Formula, Symmetry, Method, Result
Mn1 Np2 S6 Tl2, C2/m, r2SCAN+rVV10 shifted to the HSE06 gap, "n(589 nm, E ⊥ ab) 2.71; n (λ = 589 nm, E at 25° to a) 3.05; 589 nm refractive index along an indicatrix axis inclined at 25° to b 3.16"
Cd1 Mg1 S1 Se1, P3m1, r2SCAN+rVV10 shifted to the HSE06 gap, "refractive index at 589 nm (E ⊥ c) 2.28; n (E ∥ c, λ = 589 nm) 2.31"
Ca1 Cu1 F6, P-1, r2SCAN shifted to the HSE06 gap, "n (λ = 589 nm, E at 39° to a) 2.08; n at 589 nm along the indicatrix axis 52° from the crystallographic c axis 2.14; 589 nm refractive index along an indicatrix axis inclined at 34° to b 2.31"
wurtzite CuH, -, r2SCAN shifted to the HSE06 gap, "refractive index at 589 nm (E ⊥ c) 3.64; n (E ∥ c, λ = 589 nm) 3.69"
Bi1 Cs1 O8 Se2, R-3, r2SCAN shifted to the HSE06 gap, "refractive index at 589 nm (E ⊥ c) 1.81; n (E ∥ c, λ = 589 nm) 1.82"
Cr1 Cu1 Fe1 O4, P4_122, r2SCAN+U shifted to the HSE06 gap, "refractive index at 589 nm (E ⊥ c) 3.01; n (E ∥ c, λ = 589 nm) 3.16"
kanonaite (MnAlSiO5), -, r2SCAN+U shifted to the HSE06 gap, "n (E ∥ a, λ = 589 nm) 1.70; n (E ∥ b, λ = 589 nm) 1.78; n (E ∥ c, λ = 589 nm) 1.83"
CsDyCdSe3, Cmcm, r2SCAN+rVV10 shifted to the HSE06 gap, "n (E ∥ a, λ = 589 nm) 2.49; n (E ∥ b, λ = 589 nm) 2.36; n (E ∥ c, λ = 589 nm) 2.52"
Ag2MgFeF7 weberite, -, r2SCAN+U shifted to the HSE06 gap, "n (E ∥ a, λ = 589 nm) 1.63; n (E ∥ b, λ = 589 nm) 1.61; n (E ∥ c, λ = 589 nm) 1.64"
F8 Mg1 Y2, C2/m, r2SCAN shifted to the HSE06 gap, "n(589 nm, E ⊥ ab) 1.47; n (E ∥ b, λ = 589 nm) 1.49; n (E ∥ a, λ = 589 nm) 1.51"
Ge1 O1 S1 Sr1, Pbcm, r2SCAN shifted to the HSE06 gap, "n (E ∥ a, λ = 589 nm) 2.32; n (E ∥ b, λ = 589 nm) 2.24; n (E ∥ c, λ = 589 nm) 2.21"
Li2U4W4O25, C2/c, r2SCAN shifted to the HSE06 gap, "n at 589 nm along the indicatrix axis 14° from the crystallographic c axis 2.10; n (λ = 589 nm, E at 23° to a) 2.13; n (E ∥ b, λ = 589 nm) 2.17"